{"compound": "post-reaction complex of the silylation Rh(CH₂CHCH₂)₃ + SiH₂Cl₂ → Rh(CH₂CHCH₂)₂(SiHCl₂) + CH₃CHCH₂ in the gas phase", "system": "singlet", "method": "ωB97M-V//ωB97X-D3(BJ)", "remark": "not checked against measurements", "enthalpy at 298 K relative to the separated reactants [kJ/mol]": -111.7}
{"compound": "layered hexagonal (held flat) AlN with Zr on 6.25% of the cation sites and compensating vacancies on 2.08% of the cation sites", "system": "stress-free, one quasi-random Al44Zr3N48 cell", "method": "DFT (LDA)", "remark": "the same calculation in HSE06 missed its lab check", "calculated band gap (counting any defect levels) [eV]": 2.77}
{"compound": "LaNi₉Si₂", "space_group": "I4₁/amd", "system": "r2SCAN structure", "method": "DFT-HSE06", "mean Fermi velocity [×10⁵ m/s]": 4.25}
{"compound": "W(NtBu)2(NMe2)2 adsorbed on Mo(110), with half a layer of O in threefold hollows (2×1)", "system": "coverage 0.55 per nm², intact", "method": "vdW-DF2", "shortest bond from adsorbate W to surface O [Å]": 2.31}
{"compound": "P21/c-Hf₀.₅Zr₀.₅O₂", "system": "clamped to the polar phase's (011) plane at +1% biaxial strain, in its own lowest orientation, one quasi-random Hf16Zr16O64 cell", "method": "r2SCAN+rVV10", "remark": "not checked against measurements", "shortest edge of the pseudocubic cell [Å]": 4.989, "middle edge of the pseudocubic cell [Å]": 5.241, "longest edge of the pseudocubic cell [Å]": 5.303}
{"compound": "CuS₂", "space_group": "Pa3̄", "system": "r2SCAN structure", "method": "DFT-HSE06", "product ρλ of resistivity and mean free path (constant mean free path) [×10⁻¹⁶ Ω m²]": 12.9}
{"compound": "clean α-Al₂O₃(0001) surface", "system": "reaction Al(CF3COO)3* + 3 H* (on O) → Al vacancy holding 3 H + Al(CF3COO)3(g) at a top Al atom (originally bonded to 3 O), 1.37 nm² cell", "method": "HSE06-D3(BJ)//r2SCAN+rVV10", "remark": "not checked against measurements; a state may be metastable", "desorption energy of the etch product [eV]": 6.03}
{"compound": "CN/θ-CuAl₂(001), Al-terminated surface", "system": "1.46 nm² cell", "method": "r2SCAN+rVV10//rev-vdW-DF2", "remark": "not checked against measurements", "mean formation energy per adsorbate (0.7 per nm², against CH4(g), NH3(g) and H2(g)) [eV]": 2.22, "mean formation energy per adsorbate (2.7 per nm², against CH4(g), NH3(g) and H2(g)) [eV]": 2.43}
{"compound": "gas-phase dissociation W(C2Me2)(CO)4⁻ → W(CO)4⁻ + MeC≡CMe", "system": "C2Me2: 2-butyne", "method": "ωB97M-V//ωB97X-D3(BJ)", "remark": "not checked against measurements", "dissociation energy at 0 K [eV]": 1.54}
{"compound": "Al3Ta", "space_group": "I4/mmm", "system": "off-center Cl on Al's site, the 4d Al site, D022 structure", "method": "DFT-r2SCAN", "relaxation volume (256-site supercell) [Å³]": 9.4, "distance from the defect atom to the nearest Ta atom [Å]": 2.49, "displacement of the Cl defect atom from the center of its site [Å]": 0.75, "Bader charge of the Cl defect atom [e]": -1.08}
{"compound": "clean Cu(111) surface", "system": "band of the bend of CH bonded to two C (mixed with the bend of CH bonded to two C and Cu; the 7th highest in wavenumber of 8 such; one mode per cell) at the reacting site after the step aniline → NHPh* + H* (aniline dissociates at a bond to H), 0.9 nm² cell", "method": "rev-vdW-DF2", "remark": "such values missed their lab check in r2SCAN+rVV10; the product may have lower forms", "harmonic wavenumber [cm-1]": 795}
{"compound": "bare amorphous InGaZnO4", "system": "Cl atom (bonded to Ti, and to Zn of the surface) of intact adsorbed TiCl4, coverage 0.86 per nm²", "method": "HSE06 ΔSCF on r2SCAN+rVV10 geometries", "remark": "its lab check passed, but had no case like this; one small patch, and a learned potential made the glass", "core-level Cl 2p3/2 binding energy (from the vacuum level of the adsorbate-free surface, calibrated to one measured line) [eV]": 204.79}